With PET-OMat-S (machine-learned potential), we obtain for the (010) surface of Cd$_{4}$ZnS$_{4}$Te [Imm2] (film 8.3 angstroms in thickness) a surface energy of 0.3 J/m^2. Calculations on RbK2Ag3C6 [C2/m] with PBEsol yield an atomic volume of 24 Å³/atom. With PBEsol, we obtain for a Zn atom occupying a Ga lattice site (10-fold site) in ScFeGa$_{3}$ [Pm$\bar{3}$m] (1/18 substitution) a density of electronic states g(E) within roughly 0.4 eV on either side of the Fermi level of 0.517 states/eV per atom, a spin polarization ratio near the Fermi energy of -10.82 %, a total spin magnetic moment of the cell of 2.495 μB and a maximum spin magnetic moment on a single atom of 0.555 μB. With r2SCAN+D3(BJ), we obtain for a neutral In vacancy defect (site 8 of 8) in In$_{8}$TeS$_{3}$Se$_{4}$ [Pm] (32-site supercell) an average nearest-neighbor outward relaxation at the defect site of -0.311 Å and a greatest distance moved by any host atom of 1.418 Å.